{"formula": "Cu5AlP", "sg": "No. 123", "case": "neutral H_i, 28-site supercell", "xc": "OFR2", "density of electronic states g(E) within roughly 0.4 eV on either side of the Fermi level [states/eV per atom]": 0.278}
{"formula": "Ti5MoC4Si2", "sg": "P3m1", "case": "Ge substituting for Si (next to 3 Mo and 3 Ti), 1 in 8", "xc": "MS1", "density of electronic states g(E) within roughly 0.4 eV on either side of the Fermi level [states/eV per atom]": 0.304}
{"formula": "Sc3Ru3Ge2Si", "sg": "No. 189", "case": "neutral H_i, 27-site supercell", "xc": "HSEsol", "density of electronic states g(E) within roughly 0.4 eV on either side of the Fermi level [states/eV per atom]": 0.217}
{"formula": "MgRuAs", "sg": "No. 189", "xc": "r2SCAN", "density of electronic states g(E) within roughly 0.4 eV on either side of the Fermi level [states/eV per atom]": 0.439}
{"formula": "SrAg7Zn5", "sg": "No. 5", "case": "Ga_Zn (next to 6 Ag and 4 Zn), 1 of 10 replaced", "xc": "vdW-DF", "density of electronic states g(E) within roughly 0.4 eV on either side of the Fermi level [states/eV per atom]": 0.330}
{"formula": "TiRh2Al", "sg": "No. 139", "case": "neutral V_Rh, 32-site supercell", "xc": "PBEsol", "density of electronic states g(E) within roughly 0.4 eV on either side of the Fermi level [states/eV per atom]": 0.402}
{"formula": "Mo5B2P", "sg": "No. 69", "xc": "r2SCAN+SOC", "density of electronic states g(E) within roughly 0.4 eV on either side of the Fermi level [states/eV per atom]": 0.613}
{"formula": "Mn2CoZn", "sg": "No. 99", "xc": "PBEsol", "remark": "doubtful", "density of electronic states g(E) within roughly 0.4 eV on either side of the Fermi level [states/eV per atom]": 1.053, "spin polarization near the Fermi level [%]": 42.30, "largest on-site spin moment [μ_B]": 2.226}